DFT results

Within DFT-r2SCAN, Sn on Ga's site at the threading screw (c-type) dislocation in GaN [P63mc] (Burgers vector [0001], line along [0001], lowest core structure found, one defect per 10.4 Å of line) is found to have a distance from Sn to its nearest atom (in the bulk, charge +1) of 2.04 Å and a Löwdin charge of Sn (in the bulk, charge +1) of 1.46 e.

Within DFT-r2SCAN, Sn substituting for Si at the (110) antiphase boundary in SiC [F-43m] (after sliding sideways from the ideal structure, charge 0) is found to have a distance from Sn to its nearest atom (on the site nearest the fault plane) of 2.082 Å, a distance from Sn to its nearest atom (far from the fault) of 2.088 Å and a relaxation volume (far from the fault) of 9.6 Å³.